First-principles data

At the TASK level, an N vacancy near the interface of SiO2 on Si3N4 (model 2) (3-coordinated site (all Si) in amorphous SiO$_{2}$, 0.4 Å away from interface 2) (remark: one site in one model; shallow levels aren't counted; includes a wider rearrangement of the stack; the defect moves or rebonds away from this site) shows a stable charge with the Fermi level at the VBM of amorphous Si3N4 of 1 e and a stable charge with the Fermi level at the CBM of amorphous Si3N4 of -1 e. According to HISS, an N vacancy near the interface of amorphous Al2O3 on amorphous Si3N4 (1.2 Å into the amorphous Si3N4 from interface 2, at a site bonded to 3 Si) (remark: one site in one model; shallow levels aren't counted; the defect moves or rebonds away from this site) has a stable charge with the Fermi level at the VBM of amorphous Si3N4 of 1 e and a stable charge with the Fermi level at the CBM of amorphous Si3N4 of -1 e.